First-principles data

1. Sn3NiHf5 (P63/mcm, #193): r²SCAN density of states at the Fermi energy including spin-orbit interaction 0.79 per eV per atom
2. Pd4PtZn5 (P4/mmm): r²SCAN density of states at the Fermi energy including spin-orbit interaction 0.20 per eV per atom
3. Y3SbS (Pnma, #62): r2SCAN+rVV10 density of states at the Fermi energy including spin-orbit interaction 0.41 per eV per atom
4. MoTa6 (R-3m, #166): r²SCAN density of states at the Fermi energy including spin-orbit interaction 1.12 per eV per atom
5. Zn4VHf (F-43m, #216): r²SCAN density of states at the Fermi energy including spin-orbit interaction 0.36 per eV per atom, cohesive energy per atom with spin-orbit coupling (SOC) 2.99 eV per atom
6. Ti5Ga2Sb (I4/mcm): r²SCAN density of states at the Fermi energy including spin-orbit interaction 0.78 per eV per atom
7. Ba2Au2Sb (C2/m): r2SCAN+rVV10 density of states at the Fermi energy including spin-orbit interaction 0.40 per eV per atom
8. Fr2NaAu2 (C2/c): r²SCAN density of states at the Fermi energy including spin-orbit interaction 0.40 per eV per atom
9. Hf5ScC6 (C2/m, #12): r²SCAN density of states at the Fermi energy including spin-orbit interaction 0.24 per eV per atom, cohesive energy per atom with spin-orbit coupling (SOC) 7.63 eV per atom
10. Cu2PdHf (Pmmn, #59): r²SCAN density of states at the Fermi energy including spin-orbit interaction 0.42 per eV per atom
11. RuFe2Ta (P4mm, #99): r²SCAN density of states at the Fermi energy including spin-orbit interaction 0.25 per eV per atom, cohesive energy per atom with spin-orbit coupling (SOC) 5.87 eV per atom
12. tin monophosphide (SnP) (P-3m1, #164): r2SCAN+rVV10 density of states at the Fermi energy including spin-orbit interaction 0.20 per eV per atom